First-principles data

Sc5OsSb3 (P63/mcm) by r2SCAN meta-GGA → ΔHf -0.79 eV per atom
hexagonal DyRhP (P6̄m2, no. 187) by r2SCAN meta-GGA → ΔHf -1.37 eV per atom
monoclinic silicon dichloride (C2/m, no. 12) by r2SCAN+D4 → ΔHf -1.09 eV per atom
Zr2Mn3Fe (P63/mmc) by r2SCAN meta-GGA → ΔHf -0.11 eV per atom
trigonal Li₅SCl₃ (P3m1, no. 156) by r2SCAN+rVV10 → ΔHf -1.88 eV per atom
tetragonal Rb₄OIBr (I4mm, no. 107) by r2SCAN+rVV10 → ΔHf -1.55 eV per atom
orthorhombic Ac₂SeS₂ (Pnma, no. 62) by r2SCAN+D4 → ΔHf -2.51 eV per atom
orthorhombic Pb₂OIF (Cmme, no. 67) by r2SCAN meta-GGA → ΔHf -1.58 eV per atom
orthorhombic Cs₂ZrSb₂ (Ibam, no. 72) by r2SCAN meta-GGA → ΔHf -0.70 eV per atom
Ni3Sb4O6F6 (I-43m) by r2SCAN meta-GGA → ΔHf -1.84 eV per atom
BaCd2Sb2 (P-3m1) by DFT (PBE) → ΔHf -0.56 eV per atom
monoclinic Si₄B₂O₁₁ (C2, no. 5) by r2SCAN+rVV10 → ΔHf -2.85 eV per atom
trigonal ordered IrSeBr₀.₅Cl₀.₅ (P3m1, no. 156) by r2SCAN+rVV10 → ΔHf -0.43 eV per atom
rhombohedral V₂CN (R3̄m, no. 166), non-spin-polarized by r2SCAN meta-GGA → ΔHf -0.86 eV per atom
rhombohedral Fe₄Ni₃H₃ (R3, no. 146) by r2SCAN meta-GGA → ΔHf 0.03 eV per atom
MgZnS2 (P-4m2) by HSE06 hybrid DFT → ΔHf -1.26 eV per atom